a-InGaZnO4, O atom (neighbours Ga at 1.85 Å (which has 4 O), Zn at 1.89 Å (3 O), Zn at 1.98 Å (4 O); 3.93 Å from the defect) at an O vacancy (charge +2; the missing O was bonded to 2 Ga and 1 Zn; nearest metals Zn at 1.8 Å, Ga at 2.2 Å, Ga at 2.3 Å, Zn at 2.9 Å and Zn at 3.4 Å), 1 eV broadening, energy scale calibrated to ZnO's measured peak; r2SCAN with half a core hole (remark: such values missed their lab check; a learned potential made the glass); O K-edge onset energy (σ = 0.25 Mb): 531.84 eV; O K-edge XAS centroid (528–548 eV): 538.77 eV; photon energy of the 1st of 2 absorption maxima at the oxygen K edge: 535.8 eV; O K-edge absorption peak energy (2nd of 2 peaks): 540.8 eV